Relaxed structures from a DFT study of these cases:
- an O vacancy with added F near the interface of amorphous Al2O3 on β-Ga2O3(-201)
- an O vacancy near the interface of amorphous Al2O3 on β-Ga2O3(-201)

They can include metastable forms and reference structures, such as a clean host or a free molecule. Learned potentials proposed many of the starting structures, and made any amorphous part.

A periodic cell (Al48FGa60O161, charge +1), relaxed in r2SCAN:
270
Lattice="10.5862 0 0 0.3246 10.5813 0 0 0 25.3893" pbc="T T T"
Al 0.454 9.936 0.026
Ga 5.968 8.679 0.119
Ga 3.674 6.66 0.218
Ga 7.821 0.146 0.414
Ga 9.874 2.251 0.355
Ga 1.686 4.237 0.455
O 3.375 4.859 0.823
O 5.444 6.943 0.78
O 7.603 9.074 1.027
O 0.982 2.669 1.087
O 0.399 5.522 1.073
O 4.766 9.954 1.102
O 9.583 0.467 1.177
O 3.883 1.915 1.24
O 6.203 4.023 1.161
O 8.388 6.139 1.16
O 6.648 1.435 1.261
O 2.607 7.697 1.279
O 10.486 8.494 1.304
O 1.845 10.431 1.313
O 8.805 3.387 1.403
Ga 6.452 5.885 2.019
Ga 4.339 3.762 2.088
Ga 2.077 1.6 2.234
Ga 1.038 7.188 2.243
Ga 8.688 8.025 2.182
Ga 3.213 9.277 2.162
Ga 5.069 0.791 2.42
Ga 7.268 2.897 2.483
Ga 9.379 4.948 2.474
Ga 10.841 10.112 2.628
O 4.938 5.309 3.131
O 2.762 3.211 3.164
O 7.118 7.359 3.154
O 3.317 0.384 3.298
O 5.505 2.523 3.337
O 9.894 6.716 3.258
O 7.667 4.636 3.358
O 2.071 6.032 3.43
O 4.284 8.188 3.419
O 1.488 8.831 3.405
O 0.627 1.075 3.49
O 9.257 9.445 3.454
O 6.454 10.254 3.514
O 8.325 1.766 3.602
O 10.519 3.93 3.569
Ga 3.783 6.495 3.956
Ga 5.985 8.533 4.013
Ga 10.009 2.265 4.149
Ga 1.658 4.359 4.069
Ga 7.794 0.1 4.155
Ga 9.757 6.881 5.127
Ga 3.195 0.518 5.153
Ga 5.38 2.646 5.194
Ga 7.563 4.768 5.205
Ga 1.384 8.951 5.244
O 4.893 0.959 5.726
O 9.266 5.208 5.734
O 0.849 7.279 5.747
O 7.074 3.084 5.76
O 3.067 9.431 5.758
O 4.227 3.838 5.947
O 1.496 4.486 5.938
O 6.411 5.959 5.949
O 3.667 6.602 5.869
O 8.609 8.054 5.946
O 5.861 8.706 5.902
O 7.685 0.26 5.998
O 2.066 1.713 5.966
O 9.875 2.391 6
O 10.795 10.165 5.978
Ga 4.855 5.38 6.94
Ga 4.101 8.348 6.941
Ga 0.507 1.131 6.977
Ga 8.106 2.026 7.013
Ga 2.682 3.249 6.97
Ga 10.294 4.141 6.985
Ga 1.903 6.23 6.954
Ga 7.055 7.487 6.951
Ga 9.236 9.586 6.976
Ga 6.255 10.482 6.973
O 9.319 0.773 7.999
O 6.547 1.443 8.018
O 0.926 2.899 7.998
O 8.739 3.567 8.022
O 3.108 5.019 7.993
O 0.357 5.654 8.013
O 5.279 7.117 7.981
O 2.533 7.772 7.965
O 7.461 9.226 7.986
O 4.72 9.884 7.989
O 1.539 0.067 8.221
O 3.717 2.196 8.223
O 5.887 4.326 8.225
O 8.083 6.428 8.218
O 10.267 8.528 8.223
Ga 3.24 0.504 8.755
Ga 5.401 2.649 8.79
Ga 7.579 4.761 8.792
Ga 9.782 6.848 8.78
Ga 1.385 8.958 8.762
Ga 9.203 0.901 9.845
Ga 0.804 3.034 9.849
Ga 5.178 7.235 9.842
Ga 7.351 9.352 9.839
Ga 2.982 5.146 9.853
O 0.306 1.355 10.414
O 2.494 3.473 10.44
O 6.862 7.681 10.431
O 9.033 9.809 10.425
O 4.665 5.578 10.464
O 3.121 0.63 10.622
O 8.041 2.099 10.621
O 10.239 4.229 10.642
O 4.009 8.409 10.635
O 1.261 9.084 10.627
O 6.188 10.556 10.607
O 5.282 2.78 10.669
O 7.482 4.888 10.665
O 1.838 6.325 10.684
O 9.674 6.985 10.653
Ga 1.357 0.269 11.607
Ga 6.486 1.512 11.617
Ga 8.677 3.645 11.625
Ga 10.09 8.729 11.641
Ga 4.643 9.962 11.606
Ga 3.531 2.408 11.675
Ga 5.694 4.523 11.712
Ga 0.266 5.759 11.681
Ga 7.899 6.621 11.692
Ga 2.458 7.858 11.671
O 10.712 10.271 12.633
O 4.735 1.154 12.69
O 1.986 1.797 12.653
O 6.937 3.282 12.704
O 6.338 6.05 12.708
O 8.54 8.158 12.674
O 2.878 9.605 12.654
O 9.709 2.571 12.829
O 4.136 3.948 12.768
O 9.132 5.419 12.763
O 0.696 7.544 12.768
O 5.672 8.894 12.847
O 7.503 0.447 12.854
O 1.294 4.684 12.904
O 3.45 6.831 13.021
Ga 9.217 0.886 13.331
Ga 0.812 2.989 13.392
Ga 7.366 9.334 13.396
Ga 2.94 5.151 13.528
Ga 5.176 7.241 13.481
Al 2.783 9.756 14.41
Al 4.675 1.175 14.469
Al 6.95 3.368 14.474
Al 9.158 5.501 14.574
Al 0.561 7.697 14.566
O 4.444 10.144 14.934
O 6.271 1.782 14.994
O 8.573 3.868 15.015
O 1.281 0.271 15.127
O 0.209 6.022 15.073
O 2.161 8.272 15.142
O 9.065 1 15.179
O 0.744 2.963 15.24
O 5.796 4.549 15.226
O 3.533 2.298 15.29
O 5.345 7.335 15.333
O 7.256 9.472 15.252
O 2.885 4.97 15.433
O 8.06 6.659 15.372
O 9.988 8.79 15.389
Al 4.235 3.859 15.831
Al 1.846 1.727 15.976
Al 7.301 0.65 16.075
Al 6.506 6.136 16.075
Al 5.548 9.037 16.149
Al 9.593 2.779 16.2
Al 10.49 10.392 16.172
Al 1.255 5.251 16.434
Al 8.496 8.286 16.42
Al 2.331 8.373 16.943
O 7.889 2.29 17.018
O 5.649 0.108 17.056
O 0.086 1.442 17.124
O 10.24 4.333 17.092
O 3.95 9.063 17.248
O 8.708 10.217 17.225
O 1.488 6.864 17.303
O 6.741 7.951 17.309
O 1.038 9.527 17.443
O 2.61 1.082 17.521
O 4.805 3.635 17.53
O 7.073 5.088 17.495
O 9.361 7.224 17.7
Al 4.086 0.141 17.913
Al 6.669 3.313 17.865
O 1.995 4.295 17.938
Al 1.07 0.498 18.289
Al 8.441 5.854 18.38
Al 0.266 4.18 18.742
Al 3.569 4.168 18.717
Al 0.377 7.506 18.702
Al 7.744 0.535 18.8
O 6.489 1.962 19.059
Al 6.665 8.185 19.105
F 8.849 4.303 19.152
O 0.204 5.824 19.538
O 4.136 5.566 19.623
O 2.118 7.971 19.592
O 4.346 0.437 19.659
O 7.579 6.724 19.682
O 4.956 8.31 19.695
O 7.53 9.605 19.665
O 9.078 0.734 19.881
O 0.535 2.854 19.857
O 10.303 8.635 19.92
O 1.14 0.21 19.951
O 3.481 2.942 19.991
Al 3.598 7.187 20.099
Al 5.158 2.091 20.293
Al 4.429 9.693 20.783
Al 10.49 1.306 20.892
Al 1.965 3.031 20.885
Al 1.23 9.15 20.858
Al 9.041 9.625 20.868
O 5.815 3.724 20.96
Al 5.019 5.298 21.318
Al 0.334 5.823 21.302
Al 8.002 6.498 21.397
O 1.667 4.649 21.675
O 9.253 5.252 21.833
O 4.078 6.86 21.779
O 2.921 9.436 21.757
O 8.635 8.049 21.915
O 10.582 10.267 21.906
O 5.386 1.482 21.967
O 1.577 1.795 21.994
O 6.401 6.255 22.028
O 0.911 7.333 21.987
O 5.555 9.315 22.072
O 9.494 2.227 22.23
O 8.132 10.574 22.299
Al 6.152 0.076 22.747
O 4.285 4.407 22.75
Al 5.615 3.144 22.767
Al 5.481 7.642 22.819
Al 8.898 3.752 22.9
Al 9.251 0.661 23.217
Al 2.649 4.762 23.184
O 7.197 3.719 23.489
Al 3.104 9.416 23.556
Al 1.739 1.716 23.717
Al 0.98 7.377 23.725
Al 8.622 8.288 23.675
O 6.914 7.948 23.985
O 3.06 0.529 24.116
O 2.064 3.41 24.164
O 2.196 6.142 24.211
O 9.867 7.044 24.23
O 4.268 8.159 24.175
O 1.52 8.962 24.249
O 0.227 1.028 24.367
O 5.281 2.418 24.406
O 9.759 4.156 24.408
O 9.402 9.732 24.391
O 6.202 10.494 24.499
O 8.256 1.675 24.672
Al 4.498 0.972 25.154
Al 6.827 2.89 25.152
Al 9.586 5.665 25.297

A periodic cell (Al48FGa60O161, charge +1), relaxed in r2SCAN:
270
Lattice="10.5862 0 0 0.3246 10.5813 0 0 0 25.3893" pbc="T T T"
Al 0.458 9.943 0.035
Ga 5.97 8.683 0.126
Ga 3.68 6.66 0.232
Ga 7.822 0.15 0.417
Ga 9.878 2.251 0.362
Ga 1.689 4.235 0.467
O 3.38 4.858 0.824
O 5.449 6.944 0.782
O 7.609 9.076 1.027
O 0.983 2.668 1.092
O 0.403 5.523 1.075
O 4.768 9.957 1.101
O 9.586 0.471 1.179
O 3.886 1.917 1.242
O 6.205 4.027 1.164
O 8.392 6.142 1.163
O 6.653 1.44 1.26
O 2.608 7.701 1.283
O 10.489 8.497 1.307
O 1.848 10.435 1.317
O 8.803 3.394 1.394
Ga 6.455 5.886 2.025
Ga 4.343 3.763 2.093
Ga 2.079 1.6 2.239
Ga 8.69 8.027 2.187
Ga 3.216 9.279 2.168
Ga 1.04 7.192 2.252
Ga 5.07 0.793 2.423
Ga 7.27 2.9 2.486
Ga 9.379 4.951 2.479
Ga 10.842 10.113 2.635
O 4.94 5.311 3.131
O 2.762 3.213 3.163
O 7.121 7.362 3.154
O 3.319 0.384 3.299
O 5.507 2.525 3.337
O 9.896 6.718 3.26
O 7.668 4.637 3.359
O 2.074 6.031 3.428
O 4.289 8.188 3.417
O 1.49 8.832 3.409
O 0.629 1.076 3.493
O 9.259 9.447 3.456
O 6.458 10.254 3.508
O 8.329 1.766 3.596
O 10.521 3.928 3.564
Ga 3.785 6.497 3.961
Ga 5.988 8.535 4.017
Ga 1.658 4.359 4.072
Ga 7.795 0.102 4.157
Ga 10.011 2.265 4.154
Ga 9.754 6.881 5.133
Ga 3.194 0.519 5.158
Ga 5.379 2.646 5.196
Ga 7.561 4.767 5.209
Ga 1.382 8.952 5.25
O 4.895 0.957 5.721
O 9.266 5.205 5.73
O 0.85 7.277 5.744
O 7.076 3.08 5.755
O 3.068 9.43 5.755
O 4.223 3.839 5.94
O 1.492 4.486 5.936
O 6.409 5.96 5.945
O 3.666 6.604 5.868
O 8.607 8.054 5.949
O 5.862 8.708 5.901
O 7.687 0.258 5.998
O 2.062 1.713 5.964
O 9.871 2.389 6.001
O 10.793 10.164 5.982
Ga 4.853 5.379 6.939
Ga 4.1 8.348 6.941
Ga 0.505 1.132 6.983
Ga 8.106 2.024 7.014
Ga 2.68 3.249 6.971
Ga 10.29 4.14 6.987
Ga 1.9 6.23 6.955
Ga 7.053 7.486 6.956
Ga 9.233 9.586 6.983
Ga 6.255 10.479 6.973
O 9.316 0.772 8.005
O 6.548 1.438 8.013
O 0.92 2.897 7.994
O 8.733 3.566 8.02
O 3.107 5.018 7.984
O 0.352 5.654 8.01
O 5.278 7.119 7.976
O 2.529 7.773 7.961
O 7.459 9.224 7.99
O 4.719 9.885 7.985
O 1.539 0.065 8.221
O 3.719 2.191 8.212
O 5.888 4.32 8.215
O 8.08 6.424 8.219
O 10.266 8.524 8.224
Ga 3.24 0.502 8.757
Ga 5.402 2.643 8.784
Ga 7.575 4.758 8.796
Ga 9.777 6.845 8.784
Ga 1.382 8.957 8.764
Ga 0.788 3.036 9.847
Ga 2.978 5.144 9.846
Ga 5.169 7.245 9.837
Ga 7.345 9.352 9.847
Ga 9.194 0.9 9.855
O 0.3 1.355 10.416
O 2.485 3.467 10.416
O 4.665 5.583 10.443
O 6.855 7.679 10.435
O 9.029 9.803 10.428
O 3.12 0.635 10.623
O 8.036 2.096 10.637
O 10.211 4.229 10.626
O 4.003 8.433 10.61
O 1.252 9.086 10.628
O 6.185 10.556 10.618
O 5.289 2.765 10.653
O 7.467 4.883 10.67
O 1.827 6.329 10.661
O 9.661 6.982 10.656
Ga 1.35 0.272 11.615
Ga 6.476 1.514 11.635
Ga 8.665 3.644 11.642
Ga 2.455 7.867 11.645
Ga 4.637 9.969 11.617
Ga 3.528 2.4 11.654
Ga 5.695 4.518 11.694
Ga 0.254 5.756 11.665
Ga 7.886 6.618 11.701
Ga 10.082 8.725 11.652
O 1.984 1.796 12.648
O 10.705 10.273 12.634
O 4.729 1.163 12.71
O 6.919 3.281 12.728
O 4.131 3.943 12.683
O 6.328 6.043 12.719
O 8.53 8.153 12.678
O 2.874 9.609 12.656
O 9.701 2.577 12.842
O 9.111 5.404 12.769
O 0.685 7.529 12.766
O 7.499 0.444 12.862
O 1.28 4.676 12.855
O 3.459 6.849 12.949
O 5.664 8.898 12.851
Ga 9.211 0.891 13.333
Ga 0.815 2.991 13.384
Ga 2.954 5.152 13.418
Ga 7.357 9.334 13.396
Ga 5.163 7.244 13.474
Al 2.784 9.742 14.417
Al 4.652 1.206 14.502
Al 6.875 3.372 14.507
Al 9.133 5.476 14.58
Al 0.559 7.65 14.565
O 4.441 10.152 14.949
O 6.276 1.758 15.027
O 1.279 0.244 15.146
O 8.528 3.856 15.069
O 10.765 5.984 15.097
O 2.16 8.243 15.135
O 9.072 0.979 15.184
O 0.721 2.93 15.226
O 2.861 5.066 15.243
O 3.495 2.306 15.329
O 5.681 4.516 15.26
O 5.343 7.335 15.332
O 7.26 9.453 15.256
O 8.027 6.633 15.377
O 9.989 8.756 15.381
Al 1.838 1.714 16.01
Al 3.997 3.9 16.037
Al 6.45 6.047 15.989
Al 7.311 0.621 16.077
Al 9.625 2.727 16.192
Al 5.553 9.024 16.153
Al 10.51 10.353 16.156
Al 1.331 5.193 16.391
Al 8.482 8.288 16.409
Al 2.351 8.312 16.93
O 5.661 0.081 17.078
O 0.106 1.382 17.124
O 7.958 2.245 17.077
O 10.398 4.224 17.166
O 3.96 9.024 17.25
O 8.725 10.187 17.222
O 1.523 6.792 17.324
O 6.768 7.969 17.348
O 2.531 4.165 17.424
O 2.607 1.016 17.535
O 7.037 5.086 17.463
O 1.037 9.444 17.455
O 4.954 3.51 17.593
O 9.365 7.216 17.702
Al 4.092 0.114 17.919
Al 6.715 3.268 17.875
Al 1.075 0.423 18.288
Al 8.249 6.016 18.334
Al 3.71 4.126 18.707
Al 0.395 7.492 18.691
Al 7.793 0.55 18.793
Al 10.476 4.182 18.891
O 6.564 1.944 19.113
Al 6.634 8.268 19.123
F 8.719 4.415 19.151
O 4.153 5.563 19.622
O 0.253 5.792 19.559
O 2.115 7.946 19.613
O 4.36 0.446 19.665
O 7.511 6.789 19.718
O 4.933 8.346 19.702
O 7.55 9.643 19.685
O 9.132 0.731 19.873
O 0.52 2.895 19.856
O 10.305 8.609 19.93
O 1.16 0.19 19.96
O 3.479 2.947 19.997
Al 3.609 7.185 20.096
Al 5.187 2.078 20.292
Al 4.416 9.717 20.804
Al 10.526 1.284 20.91
Al 1.963 3.069 20.877
Al 1.233 9.123 20.877
Al 9.054 9.629 20.874
O 5.818 3.726 20.96
Al 5.027 5.301 21.329
Al 0.357 5.848 21.326
Al 7.998 6.516 21.416
O 1.675 4.666 21.699
O 9.26 5.257 21.814
O 4.091 6.864 21.776
O 2.919 9.441 21.776
O 8.643 8.057 21.931
O 10.593 10.261 21.917
O 5.391 1.483 21.975
O 1.574 1.816 21.979
O 0.921 7.358 22.009
O 6.408 6.248 22.058
O 5.561 9.319 22.074
O 9.504 2.231 22.225
O 7.818 0.003 22.3
Al 6.162 0.078 22.75
Al 5.62 3.144 22.771
O 4.293 4.409 22.757
Al 5.485 7.649 22.827
Al 8.905 3.753 22.901
Al 9.255 0.667 23.224
Al 2.661 4.764 23.203
O 7.205 3.72 23.487
Al 3.109 9.422 23.572
Al 1.742 1.722 23.708
Al 0.989 7.386 23.75
Al 8.628 8.293 23.691
O 6.919 7.958 23.991
O 3.066 0.54 24.113
O 2.07 3.41 24.171
O 2.207 6.15 24.22
O 9.873 7.046 24.237
O 4.274 8.166 24.18
O 1.527 8.97 24.266
O 0.234 1.034 24.364
O 5.289 2.425 24.41
O 9.767 4.166 24.401
O 9.409 9.738 24.396
O 6.21 10.502 24.502
O 8.264 1.679 24.671
Al 4.504 0.98 25.155
Al 6.835 2.895 25.157
Al 9.59 5.665 25.303

A periodic cell (Al48FGa60O161, charge +1), relaxed in r2SCAN:
270
Lattice="10.5862 0 0 0.3246 10.5813 0 0 0 25.3893" pbc="T T T"
Al 0.442 9.939 0.034
Ga 5.956 8.685 0.127
Ga 3.667 6.659 0.226
Ga 7.814 0.15 0.42
Ga 9.867 2.256 0.356
Ga 1.677 4.239 0.447
O 3.368 4.857 0.817
O 5.437 6.945 0.782
O 7.595 9.077 1.029
O 0.976 2.672 1.083
O 0.388 5.522 1.07
O 4.752 9.956 1.1
O 9.577 0.472 1.178
O 3.872 1.915 1.24
O 6.196 4.023 1.16
O 8.376 6.14 1.166
O 6.64 1.438 1.259
O 2.597 7.698 1.282
O 10.475 8.495 1.309
O 1.836 10.433 1.314
O 8.803 3.392 1.406
Ga 6.448 5.887 2.022
Ga 4.332 3.764 2.088
Ga 2.069 1.603 2.233
Ga 1.03 7.189 2.247
Ga 8.68 8.028 2.187
Ga 3.203 9.278 2.169
Ga 5.06 0.794 2.42
Ga 7.262 2.901 2.482
Ga 9.374 4.95 2.481
Ga 10.834 10.114 2.634
O 4.931 5.311 3.127
O 2.756 3.212 3.162
O 7.112 7.362 3.155
O 3.31 0.385 3.298
O 5.499 2.525 3.335
O 9.89 6.717 3.26
O 7.66 4.638 3.36
O 2.067 6.033 3.427
O 4.28 8.189 3.417
O 1.483 8.833 3.407
O 0.621 1.079 3.488
O 9.251 9.448 3.455
O 6.449 10.256 3.508
O 8.319 1.767 3.598
O 10.516 3.931 3.569
Ga 3.779 6.497 3.957
Ga 5.98 8.536 4.015
Ga 1.654 4.36 4.07
Ga 7.787 0.103 4.156
Ga 10.003 2.267 4.15
Ga 9.757 6.881 5.132
Ga 3.196 0.52 5.155
Ga 5.38 2.646 5.194
Ga 7.562 4.767 5.209
Ga 1.385 8.953 5.248
O 4.896 0.958 5.722
O 9.266 5.207 5.733
O 0.852 7.278 5.745
O 7.076 3.081 5.757
O 3.07 9.432 5.755
O 4.228 3.841 5.94
O 1.496 4.488 5.936
O 6.413 5.961 5.947
O 3.669 6.605 5.867
O 5.864 8.709 5.901
O 7.688 0.258 5.999
O 2.065 1.715 5.963
O 9.872 2.39 6
O 8.611 8.054 5.95
O 10.796 10.165 5.981
Ga 4.857 5.381 6.939
Ga 4.104 8.35 6.94
Ga 0.508 1.133 6.979
Ga 8.11 2.026 7.014
Ga 2.684 3.251 6.968
Ga 10.294 4.142 6.986
Ga 1.905 6.231 6.954
Ga 7.057 7.487 6.955
Ga 9.238 9.587 6.981
Ga 6.259 10.481 6.973
O 9.323 0.773 8.003
O 6.554 1.439 8.014
O 0.925 2.899 7.992
O 8.738 3.568 8.021
O 3.115 5.022 7.985
O 0.358 5.656 8.009
O 5.285 7.123 7.977
O 2.536 7.775 7.961
O 7.465 9.225 7.992
O 4.723 9.887 7.986
O 1.544 0.068 8.22
O 3.724 2.194 8.21
O 5.894 4.324 8.217
O 8.085 6.427 8.224
O 10.272 8.527 8.225
Ga 3.245 0.506 8.754
Ga 5.408 2.645 8.781
Ga 7.581 4.76 8.799
Ga 9.784 6.847 8.784
Ga 1.389 8.96 8.762
Ga 0.803 3.041 9.845
Ga 2.997 5.148 9.847
Ga 5.186 7.248 9.837
Ga 7.362 9.353 9.848
Ga 9.211 0.902 9.852
O 0.316 1.359 10.414
O 2.499 3.471 10.412
O 4.683 5.588 10.447
O 6.869 7.682 10.443
O 9.045 9.807 10.429
O 3.133 0.638 10.621
O 8.057 2.099 10.638
O 10.229 4.235 10.627
O 4.024 8.435 10.618
O 1.269 9.09 10.627
O 6.204 10.558 10.62
O 5.305 2.767 10.652
O 7.481 4.886 10.676
O 1.846 6.334 10.66
O 9.678 6.985 10.658
Ga 1.368 0.28 11.614
Ga 6.495 1.518 11.631
Ga 8.686 3.648 11.643
Ga 2.472 7.87 11.645
Ga 4.653 9.978 11.614
Ga 3.543 2.408 11.651
Ga 5.712 4.521 11.699
Ga 0.276 5.758 11.666
Ga 7.908 6.62 11.705
Ga 10.102 8.73 11.652
O 2.002 1.804 12.648
O 10.725 10.28 12.631
O 4.743 1.166 12.707
O 6.94 3.275 12.724
O 4.146 3.948 12.676
O 6.348 6.048 12.733
O 8.55 8.158 12.679
O 2.89 9.613 12.659
O 9.727 2.586 12.844
O 9.133 5.409 12.771
O 0.706 7.531 12.764
O 7.521 0.448 12.863
O 1.305 4.684 12.859
O 5.684 8.912 12.859
O 3.475 6.854 12.958
Ga 9.233 0.899 13.33
Ga 0.84 3.001 13.392
Ga 2.979 5.152 13.44
Ga 7.381 9.34 13.395
Ga 5.176 7.259 13.463
Al 2.797 9.747 14.418
Al 4.667 1.212 14.496
Al 6.905 3.342 14.505
Al 9.161 5.482 14.586
Al 0.586 7.648 14.562
O 4.458 10.152 14.943
O 6.296 1.736 15.015
O 1.315 0.279 15.134
O 8.544 3.863 15.065
O 0.201 5.989 15.111
O 2.178 8.249 15.143
O 9.103 1.001 15.182
O 0.756 2.963 15.238
O 5.688 4.486 15.207
O 3.533 2.308 15.348
O 2.898 5.07 15.261
O 5.384 7.342 15.337
O 10.031 8.816 15.322
O 7.275 9.448 15.268
O 8.046 6.654 15.358
Al 6.465 5.984 15.868
Al 1.871 1.746 16.029
Al 7.331 0.667 16.102
Al 4.04 3.899 16.072
Al 5.536 9.047 16.118
Al 10.588 10.392 16.114
Al 9.642 2.742 16.204
Al 1.342 5.157 16.425
Al 8.547 8.425 16.358
Al 2.353 8.292 16.943
O 5.667 0.041 17.088
O 0.136 1.392 17.116
O 7.966 2.249 17.075
O 10.392 4.203 17.192
O 3.975 9.005 17.243
O 8.727 10.205 17.217
O 1.531 6.769 17.349
O 2.591 4.124 17.406
O 7.075 5.161 17.403
O 1.067 9.463 17.429
O 2.626 1.012 17.541
O 6.87 7.924 17.456
O 5.059 3.575 17.636
O 9.409 7.345 17.628
Al 4.097 0.102 17.928
Al 6.882 3.363 18.025
Al 7.973 6.485 18.089
Al 1.087 0.425 18.288
Al 3.755 4.127 18.709
Al 0.354 7.461 18.699
Al 7.788 0.567 18.805
Al 10.228 4.145 18.919
O 6.565 1.922 19.127
F 8.477 3.975 19.122
Al 6.564 8.342 19.216
O 4.139 5.574 19.639
O 10.648 5.77 19.551
O 2.065 7.911 19.631
O 4.346 0.442 19.671
O 7.476 6.839 19.721
O 4.864 8.369 19.724
O 7.524 9.685 19.718
O 9.131 0.724 19.877
O 0.455 2.906 19.854
O 10.277 8.612 19.924
O 1.155 0.182 19.959
O 3.464 2.946 19.986
Al 3.566 7.179 20.127
Al 5.179 2.074 20.282
Al 1.925 3.084 20.83
Al 4.362 9.743 20.83
Al 10.512 1.294 20.907
Al 1.196 9.118 20.876
Al 9.042 9.635 20.881
O 5.8 3.724 20.951
Al 5.009 5.299 21.331
Al 0.304 5.834 21.306
Al 7.981 6.507 21.395
O 1.651 4.68 21.663
O 9.217 5.235 21.814
O 4.064 6.858 21.798
O 2.878 9.432 21.79
O 8.622 8.05 21.926
O 10.579 10.259 21.919
O 5.369 1.478 21.971
O 1.556 1.834 21.955
O 6.388 6.254 22.045
O 0.877 7.339 22.002
O 5.532 9.319 22.073
O 9.482 2.223 22.232
O 8.125 10.577 22.31
Al 6.142 0.075 22.749
O 4.269 4.404 22.749
Al 5.591 3.137 22.766
Al 5.463 7.646 22.831
Al 8.874 3.742 22.903
Al 9.239 0.664 23.226
Al 2.633 4.768 23.175
O 7.174 3.71 23.486
Al 3.079 9.414 23.585
Al 1.721 1.726 23.685
Al 0.959 7.373 23.741
Al 8.607 8.29 23.685
O 6.896 7.958 23.989
O 3.039 0.537 24.106
O 2.043 3.415 24.149
O 2.18 6.141 24.212
O 9.845 7.039 24.237
O 4.25 8.162 24.186
O 1.5 8.955 24.268
O 0.219 1.032 24.358
O 5.259 2.419 24.407
O 9.739 4.158 24.403
O 9.391 9.733 24.398
O 6.183 10.498 24.499
O 8.247 1.678 24.675
Al 4.477 0.973 25.151
Al 6.806 2.885 25.152
Al 9.568 5.659 25.303
